DFT results

| Compound | Space group | Case | Method | Remark | Result |
|---|---|---|---|---|---|
| O3PtSr | Imma | -1% (100) biaxial strain | r2SCAN | - | elastic strain energy 2.610 meV atom⁻¹; mean in-plane stress σ∥ (positive = tensile) -3.378 GPa |
| GaAl3N4 | P-43m | +0.75% biaxial strain in the (111) plane | PET-OMAD-S+D3(BJ) (machine-learned potential) | - | elastic strain energy 1.696 meV atom⁻¹; mean in-plane stress σ∥ (positive = tensile) 3.400 GPa |
| hexagonal GaS | - | under uniaxial strain of +0.75% in the [0001] direction | r2SCAN+D4 | - | elastic strain energy 0.324 meV atom⁻¹; longitudinal stress in uniaxial tension (+) or compression (−) 0.340 GPa |
| FeNi4 | Immm | +1.5% biaxial strain in the (100) plane | EAM (force field) | - | elastic strain energy 6.536 meV atom⁻¹; mean in-plane stress σ∥ (positive = tensile) 6.267 GPa |
| Al3AsP2 | I-4m2 | +0.5% (001) biaxial strain | LDA | - | elastic strain energy 0.403 meV atom⁻¹; mean in-plane stress σ∥ (positive = tensile) 0.607 GPa |
| FeHf2Mn3 | R-3m | under uniaxial strain of +2% in the [0001] direction | HSEsol | doubtful | elastic strain energy 4.727 meV atom⁻¹; longitudinal stress in uniaxial tension (+) or compression (−) 4.328 GPa |
| calcite-type CMgO3 | - | -0.75% (0001) biaxial strain | PET-OMat-S (machine-learned potential) | - | elastic strain energy 1.023 meV atom⁻¹; mean in-plane stress σ∥ (positive = tensile) -2.271 GPa |
| ordered In0.25Al0.75P0.5As0.5 | R3m | +2% biaxial strain in (0001), no Poisson relaxation | PBEsol+D3(BJ) | - | elastic strain energy 10.11 meV atom⁻¹; mean in-plane stress σ∥ (positive = tensile) 3.516 GPa |
| Mg2In2O5 | R3m | +3% uniaxial strain along [0001] | r2SCAN | - | elastic strain energy 6.169 meV atom⁻¹; longitudinal stress in uniaxial tension (+) or compression (−) 5.121 GPa |
| Ca2F6Hg | Immm | +2.4% (001) biaxial strain | LDA | - | elastic strain energy 6.712 meV atom⁻¹; mean in-plane stress σ∥ (positive = tensile) 3.346 GPa |
| zinc-blende BeS | - | +1.5% (001) biaxial strain | MS-PBEl | - | elastic strain energy 3.410 meV atom⁻¹; mean in-plane stress σ∥ (positive = tensile) 2.541 GPa |
| S2SeZn3 | R3m | +3% (0001) biaxial strain | PBEsol | - | elastic strain energy 14.25 meV atom⁻¹; mean in-plane stress σ∥ (positive = tensile) 4.038 GPa |
| C7Mo2Si2Ti3 | R3m | -0.75% (0001) biaxial strain | r2SCAN+rVV10 | - | elastic strain energy 1.478 meV atom⁻¹; mean in-plane stress σ∥ (positive = tensile) -2.494 GPa |
| In5NP4 | R3m | under uniaxial strain of +3% in the [0001] direction, other dimensions fixed | PBEsol | - | elastic strain energy 8.725 meV atom⁻¹; longitudinal stress in uniaxial tension (+) or compression (−) 3.954 GPa |
| ordered RbMg0.5Cd0.5F3 | Fm-3m | +2.25% biaxial strain in (001), no Poisson relaxation | r2SCAN | - | elastic strain energy 7.535 meV atom⁻¹; mean in-plane stress σ∥ (positive = tensile) 3.345 GPa |
| Al4Ir6TaV | I4/mmm | under uniaxial strain of +2.4% in the [001] direction | SevenNet-0 (machine-learned potential) | - | elastic strain energy 2.431 meV atom⁻¹; longitudinal stress in uniaxial tension (+) or compression (−) 2.453 GPa |
| w-AsB | - | +1% (10-10) biaxial strain | PBEsol | - | elastic strain energy 3.020 meV atom⁻¹; mean in-plane stress σ∥ (positive = tensile) 3.550 GPa |
| K2Se3Sn | P-1 | -1% (001) biaxial strain | PBEsol | - | elastic strain energy 0.477 meV atom⁻¹; mean in-plane stress σ∥ (positive = tensile) -0.232 GPa |
| AlGaS2Se | Cm | +1% biaxial strain in (100), no Poisson relaxation | r2SCAN | - | elastic strain energy 1.344 meV atom⁻¹; mean in-plane stress σ∥ (positive = tensile) 0.915 GPa |
| full-Heusler AlFe2Nb | - | +1% (110) biaxial strain | PBEsol | - | elastic strain energy 3.165 meV atom⁻¹; mean in-plane stress σ∥ (positive = tensile) 4.340 GPa |
| MgCd2Zn2S5 | Imm2 | -0.5% biaxial strain in the (001) plane | PET-OMat-S (machine-learned potential) | - | elastic strain energy 0.228 meV atom⁻¹; mean in-plane stress σ∥ (positive = tensile) -0.317 GPa |
| Ti | P6/mmm | under uniaxial strain of -1.5% in the [0001] direction | PET-MAD-S 1.6 (machine-learned potential) | - | elastic strain energy 2.384 meV atom⁻¹; longitudinal stress in uniaxial tension (+) or compression (−) -2.994 GPa |
| InNi3 | Pm-3m | under uniaxial strain of +1.2% in the [001] direction | MACE-MPA-0 (machine-learned potential) | - | elastic strain energy 0.732 meV atom⁻¹; longitudinal stress in uniaxial tension (+) or compression (−) 1.500 GPa |
| chalcopyrite CuGaSe2 | I-42d | +1.5% (110) biaxial strain | r2SCAN+D3(BJ) | - | elastic strain energy 4.053 meV atom⁻¹; mean in-plane stress σ∥ (positive = tensile) 1.994 GPa |
| ordered Cd0.4Zn0.6Se0.6Te0.4 | R3m | +0.5% (11-20) biaxial strain | PET-OMat-S (machine-learned potential) | - | elastic strain energy 0.347 meV atom⁻¹; mean in-plane stress σ∥ (positive = tensile) 0.397 GPa |
| AlAs2B | Pmm2 | +1.5% (001) biaxial strain | PBEsol | - | elastic strain energy 4.123 meV atom⁻¹; mean in-plane stress σ∥ (positive = tensile) 2.426 GPa |
| Ag3C6LiNa2 | R32 | under uniaxial strain of +1.5% in the [11-20] direction | PET-MAD-S 1.6 (machine-learned potential) | - | elastic strain energy 0.095 meV atom⁻¹; longitudinal stress in uniaxial tension (+) or compression (−) 0.165 GPa |
| 33R-SiC | R3m | -1.5% biaxial strain in the (0001) plane | PBEsol | - | elastic strain energy 8.955 meV atom⁻¹; mean in-plane stress σ∥ (positive = tensile) -9.519 GPa |
| Al2GaIn3N6 | P3m1 | +2.4% biaxial strain in (0001), no Poisson relaxation | PET-OMAD-S (machine-learned potential) | - | elastic strain energy 15.88 meV atom⁻¹; mean in-plane stress σ∥ (positive = tensile) 7.670 GPa |
| Ga2Al5P4Sb3 | R3m | +4.5% biaxial strain in the (11-20) plane | PBEsol | - | elastic strain energy 39.65 meV atom⁻¹; mean in-plane stress σ∥ (positive = tensile) 5.645 GPa |
| K2NiF4-type Ca2O4Si | - | +3% biaxial strain in (100), no Poisson relaxation | PBEsol | - | elastic strain energy 21.36 meV atom⁻¹; mean in-plane stress σ∥ (positive = tensile) 10.05 GPa |
| ordered Mg0.5Zn0.5S | P3m1 | +2.4% (0001) biaxial strain | PBEsol | - | elastic strain energy 7.676 meV atom⁻¹; mean in-plane stress σ∥ (positive = tensile) 2.592 GPa |